Simulation summary

amorphous Ga2O3, O atom (bonded to 3 Ga at 1.83 to 1.94 Å), defect-free, quenched sample 6 / r2SCAN with semicore states (remark: such values missed their lab check; a learned potential made the glass) / ¹⁷O NMR quadrupolar coupling parameter C_Q: 5.63 MHz
hydrolysis of the Si–N bond in the silicon nitride cluster model Si(NH2)3-NH2 by water in aqueous solution, in neat water with 6 additional explicit waters, associative route / B3LYP-D4/C-PCM (remark: this method missed its lab check; ωB97M-V's Si-N barriers are far below those from measured etch rates) / free-energy increase ΔG at 25 °C between the two states identified by ωB97M-V as setting the barrier: 65.9 kJ/mol
second intermediate in the aqueous cleavage of the Ge-Ge bond of Ge(OH)2-Ge on an edge of a ten-atom cage cut from germanium and capped with H, as on a (100) face (a cluster model of germanium) by OH⁻, 3 further explicit waters, etchant at 1 mol/L, associative path; at this point: with the bond broken and a new group on the center / B3LYP-D4/C-PCM / Ge-Ge bond distance (bond to the leaving group): 4.365 angstrom
the aqueous cleavage of the Si-N bond of SiF2-NH in the ring SiF2NH(SiH2NH)3 (a cluster model of silicon nitride) by HF2⁻, 3 further explicit waters, etchant at 1 mol/L, associative path / ωB97M-V/C-PCM//B3LYP-D4 (remark: this method missed its lab check; the change with temperature is unreliable; ωB97M-V's Si-N barriers are far below those from measured etch rates) / per-bond log10 TST rate (rate in s⁻¹) for 1 M etchant at T = 80 °C: 5.6
the aqueous cleavage of the Si-N bond of Si(NHSiH3)(NH2)2-NHSiH3 (a cluster model of silicon nitride) by OH⁻ with N(CH3)4⁺, 3 further explicit waters, etchant at 1 mol/L, its parts already together, associative path / ωB97M-V/SMD//B3LYP-D4 (remark: this method missed its lab check) / relative electronic energy of TS3 (Si-N scission, separated reactants set to zero): -27.1 kJ/mol / Eel(product complex) − Eel(separated reactants): -103.5 kJ/mol
4H-SiC (space group P63mc), Mo on Si's site, 4H polytype, charge 0, spin 1, on the quasi-cubic site of Si, about C3v symmetry, nucleus: Mo with 4 C at 2.02 to 2.07 Å, part of the defect and with the most spin / r2SCAN on HSE06 geometries (remark: not checked against measurements) / eQV_zz/h for ⁹⁵Mo: -0.95 MHz
amorphous Ga-Zn-O with Ga:Zn = 1:5, Ga atom (bonded to 4 O; 3.87 Å from the defect) at an O vacancy holding one H (charge +1; as H on metal; the missing O was bonded to 1 Ga and 2 Zn; nearest metals Zn at 1.7 Å, Zn at 1.9 Å, Ga at 2.4 Å, Zn at 2.8 Å and Zn at 2.8 Å) / DFT-r2SCAN (remark: such values missed their lab check; a learned potential made the glass) / nuclear quadrupole coupling constant C_Q of ⁷¹Ga: 7.0 MHz / asymmetry ηQ of the quadrupole coupling tensor: 0.48
gaseous CoH(iPr-amd), name: (N,N'-diisopropylacetamidinato)hydridocobalt / ωB97X-D3(BJ) / Co–H distance (center to ligand): 1.595 angstrom / minimum center–ligand bond length r(Co–N): 2.019 angstrom / longest Co–N distance from the central atom to a ligand: 2.029 angstrom / narrowest H–Co–N angle: 139 ° / max. bond angle H-Co-N: 155 ° / θ_N-Co-N: 66 °
perovskite SrTiO3 with 2 Na for Sr and 1 O vacancy in 8 formula units, lowest arrangement found, stress-free, space group P1, pseudocubic axes a ≤ b ≤ c / DFT-PBEsol (remark: the same calculation in r2SCAN+rVV10 missed its lab check; the cell is polar, so this may be a frozen ferroelectric's response; its symmetry isn't settled; omits the quantum motion that keeps real SrTiO3 non-polar) / a-axis soft-mode frequency: 21 cm^-1 / soft-mode frequency ωs in the b direction: 92 cm^-1 / soft-mode wavenumber along c: 105 cm^-1 / fraction of the a-axis ionic permittivity due to the soft mode: 0.22 / ratio of the soft-mode dielectric strength to the ionic permittivity along b: 0.17 / soft-mode fraction of the ionic dielectric constant along c: 0.11
Si, defect pair of interstitial chlorine and tellurium at a substitutional site, lowest-energy configuration for each charge state / DFT-HSE06 / lowest principal value of the force dipole tensor at defect charge q = +1, Fermi level at the top of the valence band (positive when it dilates the crystal): 10.4 eV / middle of the three eigenvalues of the elastic dipole P, charge state q = +1, Fermi level pinned at the VBM, P > 0 for expansion: 13.0 eV / maximum eigenvalue of the elastic dipole tensor Pij for q = +1 and EF = E_VBM (positive = expansive): 33.5 eV
monoclinic HfO2 (space group P21/c), defect pair of substitutional yttrium on the hafnium site and substitutional tungsten on the hafnium site, charge -1, spin 1, about C1 symmetry, nucleus: Y with 7 O at 2.17 to 2.36 Å, part of the defect, 3.31 Å from the atom with the most spin / DD-PBE0 on HSE06 geometries / Voronoi spin population of the atom: 0.001 electrons
the reaction SiH3Cl* → SiH3* + Cl* on Si-terminated TaSi2(10-12) precovered with 9.2 Cl per nm², 1.53 nm² cell / rev-vdW-DF2 (remark: the layer has a lower arrangement that the search missed; the barrier may be too high, as the path starts above the reactants' lowest state; the surface itself rearranges; counts from the reactant's rearranged layer; the top may be too high, as its layer is in a higher form than the reactant's; may include a further rebuilding of the surface; the layer is metastable) / Si-Cl bond length in the transition state (breaking bond): 2.59 angstrom / ν_imag of the transition state (magnitude, slab frozen): 83 cm^-1 / net QTAIM charge on the adsorbate in the transition state: -0.25 e / change in forward activation energy on including zero-point energy: 0.00 eV
Si-terminated Mo3Si(110) with 17.7 Si per nm² preadsorbed plus adsorbed atomic O, slab cell with a surface area of 1.35 nm² / rev-vdW-DF2 (remark: the search may have missed a lower arrangement of the layer) / adsorbate net charge from Bader charge analysis: -1.61 e / change in work function due to adsorption: 0.06 eV / ω_max of the adsorbate (harmonic): 639 cm^-1
regular Si–O bond near the SiO2/GaN interface on the polar faces, 1.3 Å into the amorphous SiO2 from interface 1, the Ga face, (0001), of GaN against SiO2, total charge 0, reaction: Si-O + NH3 → Si-NH2 + H-O / HISS (remark: one path at one site in one model; the molecule starts bonded to another atom; not checked against measurements) / activation energy of the forward reaction: 3.59 eV / energy difference between final and initial states, E_f − Ei: 0.36 eV
α-cristobalite SiO2(101) with 4.9 single silanols per nm², gain peak (mostly the Si-H stretch of SiH bonded to two N and O) in the infrared difference spectrum (after less before, reacting groups only, field normal to the surface, 20 cm-1 line width) of the step Hf-O-H* + SiH(NMe2)3 → Hf-O-SiH(NMe2)2* + HNMe2 (earlier: HfCl4 binds at O-H and loses Cl as HCl, then H2O replaces the grafted group's Cl with OH, releasing HCl (three times)), 1.6 nm² cell / r2SCAN+rVV10 (remark: such values missed their lab check in r2SCAN+rVV10; the product may have lower forms) / vibrational frequency in the harmonic approximation: 2223 cm^-1
hexagonal La2O3, defect pair of substitutional aluminum on the lanthanum site and substitutional aluminum on the lanthanum site, charge +1, spin 1/2, about C1 symmetry, nucleus: La with 7 O at 2.31 to 2.75 Å, 2.75 Å from the atom with the most spin / r2SCAN on HSE06 geometries / Voronoi spin population of the atom: 0.008 electrons